At the PBEsol level, cubic ordered AlSb₀.₇₅P₀.₂₅ (P-43m, no. 215) (+2% uniaxial strain along [111]) shows a volume of 27.1 Å³ per atom.
According to GFN1-xTB (tight binding), SnSi3Ge4 (Pmm2) (-1.5% biaxial strain in the (001) plane) has a volume of 23.8 Å³ per atom.